A (20-1)-oriented surface of Ga2AlIrO6 (space group P21/m, no. 11) was studied in r2SCAN, where its surface energy equals 0.98 J/m2. A (11-21)-oriented surface of WMoO6 (space group P3m1, no. 156) was studied in r2SCAN (remark: may be polar), where its surface energy equals 0.65 J/m2.